rutile (titania), Cr dopant on a Ti site, charge 0, spin 1, about C2 symmetry, nucleus: Ti with 6 O at 1.90 to 2.01 Å, 2.93 Å from the atom with the most spin, mean of 2 alike
functional: PBEsol on HSE06 geometries
remark: not checked against measurements
quadrupole coupling eQVzz/h of ⁴⁷Ti: -17.8 MHz